DFT results

KTeOF3 (P2_1), In_Te defect, In doping level: 12.5% by GGA-PBEsol => a-axis lattice constant 5.976 Å, b-axis lattice constant 4.780 Å, c 7.798 Å, avg. dopant–NN distance (4 neighbors) 2.046 Å, change in average atomic volume -0.446 %